Simulation summary

With HISS, we obtain for PdCo$_2$Y$_3$ [P4/mmm] a total magnetic moment per atom of 0.17 μ_B/atom.